First-principles data

In-Zn-O in the amorphous phase (In:Zn at. ratio 2:1), H atom (neighbours In at 1.92 Å (which has 5 O), In at 1.95 Å (4 O); nearest O at 2.67 and 2.70 Å) at an O vacancy holding one H (charge -1; as H on metal; the missing O was bonded to 3 In; nearest metals In at 1.7 Å, In at 1.9 Å, In at 2.2 Å, In at 3.3 Å and In at 3.7 Å) by LAK on r2SCAN geometries (remark: such values missed their lab check, which had only other elements; a learned potential made the glass; it may ionize in a larger cell; metals trap two of the electrons, and in HSE06 such forms are almost never as stable as charge +1) => ²H quadrupolar coupling constant (C_Q) -0.033 MHz, quadrupolar asymmetry parameter η_Q 0.87
amorphous In-Ga-Zn-O (In:Ga:Zn = 1:3:2), H atom (neighbours Ga at 1.69 Å (which has 4 O), Zn at 1.85 Å (4 O), Zn at 1.87 Å (5 O); nearest O at 2.23 and 2.33 Å) at an O vacancy with one H 3.9 Å away (charge -1; as H on metal; the missing O was bonded to 1 Ga and 3 Zn; the metals nearest to the vacant site are Ga at 1.6 Å, Zn at 1.6 Å, Ga at 2.0 Å, Ga at 3.2 Å and Ga at 3.3 Å) by HSE06 on r2SCAN geometries (remark: such values missed their lab check, which had only other elements; a learned potential made the glass; it may ionize in a larger cell; metals trap two of the electrons, and in HSE06 such forms are almost never as stable as charge +1) => ²H quadrupolar coupling constant (C_Q) -0.041 MHz, quadrupolar asymmetry parameter η_Q 0.52